Computed values

We ran r2SCAN meta-GGA on Cd at the In position paired with a P-on-In antisite defect in zinc blende InP in #216 (charge +1, Cs symmetry, local vibrational mode: the 9th highest of 9 found about its light atoms, in a phonon gap) (remark: further local modes may be missing) and found that its fraction of the mode's kinetic energy on one P atom 2.23 Å from the defect P atom is 0.19, its fractional contribution of the defect's phosphorus atom to the kinetic energy of the mode is 0.18, its weight in the mode's kinetic energy distribution (KED) of a single P at 2.27 Å from the defect P, highest of 3 such atoms is 0.13, its kinetic energy fraction of the mode localized on an In atom near the defect is 0.09, its proportion of the mode's vibrational kinetic energy localised on one P neighbour 2.27 Å from the P of the defect (2nd highest of 3 such neighbours) is 0.03 and its KE_atom/KE_mode for P at 2.27 Å from the defect P (rank 3 of 3 such atoms, largest share first) is 0.03.
We ran r2SCAN meta-GGA on Na at the Ga position in alpha-GaN (charge +1, C3v symmetry, local vibrational mode: the 2nd highest of 3, mostly of atoms other than the defect's Na, in a phonon gap) (remark: the ground state's spin is unsure) and found that its fractional contribution to the mode's kinetic energy from the largest contributor of 3 nitrogen atoms 2.21 Å from the defect's sodium is 0.35, its fraction of the mode's kinetic energy on an N atom 2.21 Å from the defect's Na (2nd largest fraction among 3 such atoms) is 0.24, its kinetic energy distribution (KED) fraction for the 3rd most contributing of 3 N atoms located 2.21 Å from the defect Na is 0.13, its fractional contribution to the kinetic energy of the mode from one nitrogen atom located 2.24 Å from the defect sodium is 0.07 and its fractional contribution of the defect's sodium atom to the kinetic energy of the mode is 0.06.
We ran r2SCAN meta-GGA on B on Si's site next to interstitial O in zinc-blende SiGe in F-43m (an ordered alloy, charge -1, C1 but nearly Cs symmetry, local vibrational mode: the 4th highest of 6) (remark: the structure may be metastable in r2SCAN) and found that its fractional contribution of the defect's boron atom to the kinetic energy of the mode is 0.92, its fraction of the mode's kinetic energy on a Ge atom 2.15 Å from the defect's B atom (larger fraction of 2 such atoms) is 0.03, its squared amplitude of the normalised mass-weighted eigenvector on a Ge atom 2.15 Å from the defect B, smaller of 2 such values is 0.03 and its angle between ⟨110⟩ and the displacement of the defect B atom is 7 °.
When N on O's site next to a vacancy of Al in theta-Al2O3 in C2/m (charge +4, at a 3-fold site of O, Cs symmetry, local vibrational mode: the 3rd highest of 3, mostly of atoms other than the defect's N) is calculated with r2SCAN meta-GGA (remark: the structure may be metastable in r2SCAN), the fractional contribution to the mode's kinetic energy from the largest contributor of 3 oxygen atoms 1.25 Å from the defect's nitrogen is 0.36, the fraction of the mode's kinetic energy on an O atom 1.25 Å from the defect's N (2nd largest fraction among 3 such atoms) is 0.35 and the kinetic energy distribution (KED) fraction for the 3rd most contributing of 3 O atoms located 1.25 Å from the defect N is 0.28.
We ran r2SCAN meta-GGA on a C-on-Si antisite defect paired with a Si-on-C antisite defect in 4H-SiC (4H polytype, charge +1, Cs symmetry, local vibrational mode: the highest of 5) (remark: may lie within the host's longitudinal optical band) and found that its fractional contribution of the defect's carbon atom to the kinetic energy of the mode is 0.66, its fractional contribution of the defect's silicon atom to the kinetic energy of the mode is 0.08, its fraction of the mode's kinetic energy on one C atom 1.65 Å from the defect C atom is 0.07, its fraction of the mode's kinetic energy on one C atom 1.66 Å from the defect C atom is 0.07, its fraction of the mode's kinetic energy on one C atom 1.67 Å from the defect C atom is 0.06 and its polar angle θ of the displacement relative to c (defect C) is 66 °.
When Cl on Te's site next to P on Te's site in zinc-blende CdTe in F-43m (charge 0, Cs symmetry, local vibrational mode: the highest of 4, mainly a stretch of Cd-P) is calculated with r2SCAN meta-GGA, the fractional contribution of the defect's phosphorus atom to the kinetic energy of the mode is 0.87, the kinetic energy distribution (KED) fraction for one cadmium atom 2.47 Å from the defect's phosphorus is 0.09 and the angle between ⟨100⟩ and the displacement of the defect P atom is 19 °.
We ran r2SCAN meta-GGA on P on S's site in zinc-blende ZnS in F-43m (charge -1, Td symmetry, local vibrational mode: the 2nd highest of 2, mostly of atoms other than the defect's P, in a phonon gap) and found that its kinetic energy fraction of the mode localised on the largest contributor of the 4 Zn neighbours at 2.26 Å from the defect P is 0.13, its fraction of the mode's kinetic energy on a Zn atom 2.26 Å from the defect's P atom (2nd largest fraction among 4 such atoms) is 0.13, its 3rd highest kinetic energy distribution (KED) fraction among the 4 zinc atoms 2.26 Å from the defect's phosphorus is 0.13 and its fraction of the mode's kinetic energy on a Zn atom 2.26 Å from the defect's P atom (4th largest fraction among 4 such atoms) is 0.13.
When Zn at the Sn position paired with an interstitial H atom in rutile SnO2 (charge -1, C1 symmetry, local vibrational mode: the 2nd highest of 2, a bend or wag of H across its bond to O) is calculated with r2SCAN meta-GGA, the fractional contribution of the defect's hydrogen atom to the kinetic energy of the mode is 0.93, the fractional contribution to the kinetic energy of the mode from one oxygen atom located 0.98 Å from the defect hydrogen is 0.06 and the polar angle θ of the displacement relative to c (defect H) is 69 °.
When Li on Zn's site next to interstitial Li in wurtzite ZnO in P63mc (charge 0, Cs symmetry, local vibrational mode: the 8th highest of 8, in a phonon gap) is calculated with r2SCAN meta-GGA (remark: the structure may be metastable in r2SCAN), the mode kinetic energy fraction on the defect Li with the shorter nearest-neighbor Li–O distance is 0.14, the kinetic energy fraction of the mode localised on the largest contributor of the 4 Zn neighbours at 2.56 Å from the defect Li is 0.10, the fraction of the mode's kinetic energy on a Zn atom 2.56 Å from the defect's Li atom (2nd largest fraction among 4 such atoms) is 0.09, the fractional contribution to the mode's kinetic energy from the defect lithium atom whose nearest oxygen neighbour is further away is 0.08, the 3rd highest kinetic energy distribution (KED) fraction among the 4 zinc atoms 2.56 Å from the defect's lithium is 0.05 and the fraction of the mode's kinetic energy on a Zn atom 2.56 Å from the defect's Li atom (4th largest fraction among 4 such atoms) is 0.05.
We ran r2SCAN meta-GGA on Si at the Ge position paired with Si at the Ge position in quartz-type GeO2 (charge 0, C1 symmetry, local vibrational mode: the 15th highest of 16, in a phonon gap) and found that its fractional contribution to the mode's kinetic energy from the largest contributor of 3 oxygen atoms 1.62 Å from the defect's silicon is 0.20, its fractional contribution to the mode's kinetic energy from the largest contributor of 3 oxygen atoms 1.63 Å from the defect's silicon is 0.12, its fraction of the mode's kinetic energy on an O atom 1.62 Å from the defect's Si (2nd largest fraction among 3 such atoms) is 0.10, its fraction of the mode's kinetic energy on an O atom 1.63 Å from the defect's Si (2nd largest fraction among 3 such atoms) is 0.09, its fractional contribution of one of the defect's two silicon atoms to the kinetic energy of the mode is 0.09 and its fraction of the mode's kinetic energy on the other of the two defect Si atoms is 0.06.
When Cl at the Se position paired with N at the Se position in zinc blende ZnSe in #216 (charge 0, Cs symmetry, local vibrational mode: the 4th highest of 4, mostly of atoms other than the defect's N) is calculated with r2SCAN meta-GGA (remark: may lie within the host's longitudinal optical band), the kinetic energy distribution (KED) fraction for one zinc atom 1.92 Å from the defect's nitrogen is 0.25, the fraction of the mode's kinetic energy on a Zn atom 1.97 Å from the defect's N atom (larger fraction of 2 such atoms) is 0.18, the squared amplitude of the normalised mass-weighted eigenvector on a Zn atom 1.97 Å from the defect N, smaller of 2 such values is 0.18 and the kinetic energy distribution (KED) fraction for one zinc atom 1.99 Å from the defect's nitrogen is 0.17.
When Al at the In position paired with Si at the In position in bixbyite In2O3 (charge +1, C1 symmetry, local vibrational mode: the 5th highest of 8 found about its light atoms, mostly of atoms other than the defect's Si and Al) is calculated with r2SCAN meta-GGA (remark: the structure may be metastable in r2SCAN; the defect has a further local mode, which wasn't calculated), the fractional contribution to the kinetic energy of the mode from one oxygen atom located 1.84 Å from the defect aluminum is 0.55, the fractional contribution to the kinetic energy of the mode from one oxygen atom located 1.97 Å from the defect aluminum is 0.13, the fractional contribution to the kinetic energy of the mode from one oxygen atom located 1.85 Å from the defect aluminum is 0.08, the fractional contribution to the kinetic energy of the mode from one oxygen atom located 1.70 Å from the defect silicon is 0.07, the fractional contribution of the defect's aluminum atom to the kinetic energy of the mode is 0.05 and the fractional contribution of the defect's silicon atom to the kinetic energy of the mode is 0.04.
When F at the S position paired with N at the S position in 2H-MoS2 in #194 (2H polytype, at the measured lattice, charge -1, Cs symmetry, local vibrational mode: the 4th highest of 5, in a phonon gap) is calculated with r2SCAN meta-GGA, the fractional contribution of the defect's fluorine atom to the kinetic energy of the mode is 0.21, the kinetic energy distribution (KED) fraction for one molybdenum atom 1.98 Å from the defect's nitrogen is 0.18, the kinetic energy distribution (KED) fraction for one molybdenum atom 1.99 Å from the defect's nitrogen is 0.17, the kinetic energy distribution (KED) fraction for one molybdenum atom 1.96 Å from the defect's nitrogen is 0.13, the fractional contribution of the defect's nitrogen atom to the kinetic energy of the mode is 0.03 and the polar angle θ of the displacement relative to c (defect F) is 87 °.
When Si on Y's site next to a vacancy of O in cubic Y2O3 in Ia-3 (charge +1, C1 symmetry, local vibrational mode: the 3rd highest of 3, mainly a stretch of O-Si) is calculated with r2SCAN meta-GGA (remark: may lie within the host's longitudinal optical band), the fractional contribution to the kinetic energy of the mode from one oxygen atom located 1.74 Å from the defect silicon is 0.22, the mode kinetic energy fraction on the larger contributor of 2 nearby O atoms is 0.19, the fractional contribution of the defect's silicon atom to the kinetic energy of the mode is 0.14, the fraction of the mode's kinetic energy on a nearby O atom (smaller contribution of 2 such atoms) is 0.08 and the fractional contribution to the kinetic energy of the mode from one oxygen atom located 1.73 Å from the defect silicon is 0.06.
We ran r2SCAN meta-GGA on Cd on Ga's site next to O on P's site in zinc-blende GaP in F-43m (charge 0, C3v symmetry, local vibrational mode: the only one, in a phonon gap) and found that its fractional contribution of the defect's oxygen atom to the kinetic energy of the mode is 0.77, its kinetic energy fraction of the mode localised on the largest contributor of the 3 Ga neighbours at 2.07 Å from the defect O is 0.02, its fraction of the mode's kinetic energy on a Ga atom 2.07 Å from the defect's O atom (2nd largest fraction among 3 such atoms) is 0.02, its 3rd highest kinetic energy distribution (KED) fraction among the 3 gallium atoms 2.07 Å from the defect's oxygen is 0.02 and its angle between ⟨111⟩ and the displacement of the defect O atom is 0 °.